Relaxed structures from a DFT study of these cases:
- MoO2Cl2 adsorbed on a full inhibitor layer of benzoic acid (bound by PhCOOH + NH2* → C7H5O2* + NH3; 4.3 per nm²) on amorphous Si3N4 with 4.3 NH2 and 4.3 NH per nm²
- the reaction N-H* + MoO2Cl2 → N-MoO2Cl* + HCl at a full inhibitor layer of benzoic acid (bound by PhCOOH + NH2* → C7H5O2* + NH3; 4.3 per nm²) on amorphous Si3N4 with 4.3 NH2 and 4.3 NH per nm²
- the reaction [C7H5O2]* + MoO2Cl2 → Cl* + [C7H5O2]MoO2Cl at a full inhibitor layer of benzoic acid (bound by PhCOOH + NH2* → C7H5O2* + NH3; 4.3 per nm²) on amorphous Si3N4 with 4.3 NH2 and 4.3 NH per nm²
- MoO2Cl2 adsorbed on a full inhibitor layer of benzoic acid (bound by PhCOOH + NH2* → C7H5O2* + NH3; 4.3 per nm²), less one molecule per cell, on amorphous Si3N4 with 4.3 NH2 and 4.3 NH per nm²
- the reaction N-H* + MoO2Cl2 → N-MoO2Cl* + HCl at a full inhibitor layer of benzoic acid (bound by PhCOOH + NH2* → C7H5O2* + NH3; 4.3 per nm²), less one molecule per cell, on amorphous Si3N4 with 4.3 NH2 and 4.3 NH per nm²
- the reaction [C7H5O2]* + MoO2Cl2 → Cl* + [C7H5O2]MoO2Cl at a full inhibitor layer of benzoic acid (bound by PhCOOH + NH2* → C7H5O2* + NH3; 4.3 per nm²), less one molecule per cell, on amorphous Si3N4 with 4.3 NH2 and 4.3 NH per nm²

They can include metastable forms and reference structures, such as a clean host or a free molecule. Learned potentials proposed many of the starting structures, and made any amorphous part.

A slab (C28Cl2H40MoN42O10Si31), relaxed in r2SCAN+rVV10 with the first 39 atoms held:
154
Lattice="10.7284 0 0 0.5929 10.8538 0 0 0 30" pbc="T T F"
H 2.188 4.547 6
H 5.754 2.33 6.18
H 10.494 4.261 6.169
H 3.997 7.335 6.398
H 6.981 8.052 6.417
H 3.483 2.948 6.589
H 6.258 10.457 6.727
H 5.228 4.859 6.786
Si 1.007 4.577 6.898
H 1.956 8.568 7.009
H 10.335 1.802 7.178
N 3.734 6.919 7.282
Si 5.192 1.868 7.478
N 3.711 2.662 7.536
N 8.811 6.255 7.483
H 2.967 10.382 7.474
N 5.474 0.144 7.553
H 8.732 0.884 7.606
H 11.187 8.916 7.608
N 0.959 6.191 7.706
Si 7.428 7.49 7.714
N 8.138 0.096 7.828
Si 4.791 5.75 7.882
Si 2.231 7.385 7.867
N 10.335 8.554 8.019
N 1.193 3.546 8.275
Si 10.277 6.88 8.401
N 3.258 10.443 8.433
Si 10.619 2.415 8.501
N 6.178 6.616 8.522
Si 6.697 0.455 8.707
N 6.376 2.136 8.839
Si 2.889 3.427 8.774
Si 9.291 9.658 8.783
Si 8.696 4.95 8.914
N 7.897 8.588 8.904
N 9.094 3.269 8.985
N 3.942 4.813 9.137
N 2.371 7.853 9.543
Si 2.254 0.79 9.622
N 0.536 1.143 9.582
Si 3.48 9.26 9.638
Si 7.486 3.036 9.843
N 9.803 5.968 9.784
N 7.269 4.746 9.875
N 3.086 2.255 9.979
N 4.979 8.647 10.02
Si 6.634 8.93 10.031
Si 6.423 6.201 10.217
N 7.114 10.534 10.338
N 9.657 10.504 10.313
Si 3.938 5.08 10.828
N 3.387 10.546 10.828
Si 10.508 0.281 10.922
Si 1.974 7.049 11.089
N 6.999 7.614 11.118
N 5.011 6.281 11.23
N 2.304 5.329 11.257
Si 10.025 5.744 11.444
N 7.74 2.492 11.477
Si 8.431 10.294 11.506
Si 3.668 2.447 11.591
Si 4.738 7.936 11.634
N 4.653 3.794 11.655
N 0.929 9.705 11.707
N 10.517 4.109 11.794
N 0.393 7.044 11.763
N 4.742 1.245 12.119
N 3.047 7.975 12.111
N 10.453 1.379 12.295
Si 9.387 2.804 12.309
Si 1.437 4.227 12.301
N 8.981 8.824 12.338
Si 4.374 10.707 12.283
N 8.669 5.975 12.445
Si 10.633 8.542 12.448
Si 6.432 1.683 12.494
N 2.212 2.691 12.519
Si 7.944 7.485 12.514
H 4.857 4.098 12.607
N 5.24 9.273 12.635
Si 2.195 9.337 12.805
N 7.325 0.296 12.854
Si 1.271 1.408 13.197
H 8.583 5.292 13.201
N 2.901 10.834 13.324
H 5.627 9.192 13.566
H 7.69 0.132 13.791
O 1.307 4.907 13.836
O 6.24 2.573 13.912
N 8.959 3.344 13.877
N 0.977 8.57 13.92
O 7.093 7.58 13.967
H 1.242 7.593 14.07
H 8.338 2.763 14.428
H 9.781 3.532 14.44
O 3.484 4.908 14.401
C 2.318 4.962 14.733
O 5.18 0.838 14.901
C 5.653 1.948 14.976
O 9.088 7.445 14.984
Cl 0.879 1.94 15.143
C 7.885 7.601 15.07
H 6.765 4.419 15.435
O 8.291 0.796 15.498
H 5.176 7.703 15.542
O 2.994 8.574 15.48
H 10.47 5.13 15.614
O 10.527 10.208 15.878
Mo 1.473 9.118 16.044
C 1.831 5.065 16.123
C 5.69 2.735 16.226
C 9.087 0.274 16.266
C 6.328 3.972 16.32
C 7.178 7.829 16.338
C 0.464 5.083 16.417
C 5.786 7.85 16.423
H 3.82 5.074 16.912
O 0.904 7.873 17.008
C 2.765 5.083 17.157
H 4.614 1.199 17.256
H 8.539 2.671 17.27
C 5.108 2.158 17.357
H 9.041 7.958 17.384
C 7.962 7.996 17.484
C 6.407 4.611 17.551
H 6.909 5.566 17.635
Cl 2.344 10.61 17.57
C 9.125 0.659 17.705
C 10.767 5.079 17.734
H 4.101 8.045 17.725
C 5.18 8.037 17.657
H 9.706 5.094 17.956
C 8.803 1.969 18.052
H 10.306 9.579 18.437
C 2.333 5.093 18.474
C 5.176 2.808 18.578
C 5.834 4.03 18.677
C 7.349 8.196 18.71
C 10.045 10.595 18.703
C 0.972 5.076 18.764
C 5.958 8.214 18.796
H 3.061 5.1 19.277
C 8.831 2.365 19.38
H 4.722 2.359 19.454
H 8.599 3.39 19.64
H 5.9 4.537 19.634
H 7.952 8.345 19.598
H 0.64 5.067 19.796
H 5.478 8.371 19.755
C 9.442 0.129 20.034
C 9.142 1.444 20.374
H 10.28 10.264 20.806
H 9.154 1.751 21.414

A slab (C21ClH35N42O6Si31), relaxed in r2SCAN+rVV10 with the first 39 atoms held:
136
Lattice="10.7284 0 0 0.5929 10.8538 0 0 0 30" pbc="T T F"
H 2.188 4.547 6
H 5.754 2.33 6.18
H 10.494 4.261 6.169
H 3.997 7.335 6.398
H 6.981 8.052 6.417
H 3.483 2.948 6.589
H 6.258 10.457 6.727
H 5.228 4.859 6.786
Si 1.007 4.577 6.898
H 1.956 8.568 7.009
H 10.335 1.802 7.178
N 3.734 6.919 7.282
Si 5.192 1.868 7.478
N 3.711 2.662 7.536
N 8.811 6.255 7.483
H 2.967 10.382 7.474
N 5.474 0.144 7.553
H 8.732 0.884 7.606
H 11.187 8.916 7.608
N 0.959 6.191 7.706
Si 7.428 7.49 7.714
N 8.138 0.096 7.828
Si 4.791 5.75 7.882
Si 2.231 7.385 7.867
N 10.335 8.554 8.019
N 1.193 3.546 8.275
Si 10.277 6.88 8.401
N 3.258 10.443 8.433
Si 10.619 2.415 8.501
N 6.178 6.616 8.522
Si 6.697 0.455 8.707
N 6.376 2.136 8.839
Si 2.889 3.427 8.774
Si 9.291 9.658 8.783
Si 8.696 4.95 8.914
N 7.897 8.588 8.904
N 9.094 3.269 8.985
N 3.942 4.813 9.137
N 2.371 7.853 9.543
Si 2.256 0.796 9.613
N 0.535 1.142 9.572
Si 3.479 9.262 9.634
Si 7.494 3.032 9.834
N 9.801 5.96 9.784
N 7.272 4.74 9.888
N 3.079 2.266 9.992
N 4.977 8.643 10.025
Si 6.638 8.916 10.036
Si 6.42 6.197 10.212
N 7.108 10.527 10.343
N 9.647 10.516 10.321
Si 3.931 5.093 10.828
N 3.405 10.562 10.806
Si 10.525 0.263 10.913
Si 1.959 7.075 11.109
N 7.047 7.58 11.076
N 5.007 6.294 11.235
N 2.301 5.343 11.274
Si 10.033 5.75 11.448
N 7.76 2.459 11.459
Si 8.428 10.317 11.514
Si 3.661 2.454 11.608
Si 4.694 7.945 11.634
N 0.955 9.679 11.631
N 4.649 3.802 11.65
N 11.102 7.06 11.748
N 10.52 4.103 11.79
N 4.742 1.258 12.16
N 3.031 7.992 12.155
Si 4.369 10.707 12.248
N 10.48 1.364 12.29
Si 9.415 2.779 12.296
Si 1.438 4.224 12.299
N 8.946 8.843 12.379
Si 6.435 1.716 12.479
N 8.724 6.004 12.513
Si 7.93 7.477 12.502
Si 10.63 8.566 12.455
N 2.213 2.692 12.553
H 4.852 4.113 12.599
N 5.277 9.288 12.594
N 7.389 0.375 12.89
Si 2.13 9.358 12.864
Si 1.285 1.384 13.219
H 8.566 5.276 13.209
N 2.939 10.831 13.31
H 5.482 9.168 13.577
H 7.822 10.681 13.724
O 6.259 2.715 13.837
O 1.296 4.911 13.839
N 8.998 3.33 13.869
O 6.926 7.503 13.854
N 0.858 8.798 13.89
O 3.498 4.983 14.298
H 8.398 2.755 14.442
H 9.81 3.594 14.416
C 2.343 5.15 14.639
H 0.917 8.15 14.662
H 4.631 7.519 14.856
C 5.793 2.171 14.982
O 5.427 1.016 15.06
C 7.359 7.771 15.102
Cl 0.836 1.813 15.19
H 6.997 4.622 15.174
H 10.637 6.122 15.419
O 8.512 7.616 15.442
C 4.936 8.147 15.687
C 1.939 5.647 15.974
C 6.294 8.316 15.976
C 5.85 3.087 16.145
C 6.545 4.297 16.103
C 0.648 6.127 16.211
H 2.927 8.632 16.266
C 3.98 8.756 16.488
H 3.883 5.28 16.787
C 2.887 5.649 16.997
C 6.682 9.064 17.089
H 7.25 5.974 17.239
H 4.724 1.719 17.336
C 5.259 2.661 17.336
C 6.682 5.053 17.261
H 7.74 9.186 17.291
C 11.049 6.632 17.462
H 10.054 7.03 17.626
C 4.372 9.521 17.58
C 5.722 9.665 17.887
H 3.62 10.006 18.192
C 2.544 6.125 18.252
C 6.096 4.623 18.447
C 5.372 3.434 18.48
C 1.266 6.625 18.483
H 6.026 10.261 18.739
H 3.282 6.122 19.047
H 6.205 5.217 19.347
H 4.904 3.108 19.402
H 1.006 7.011 19.462
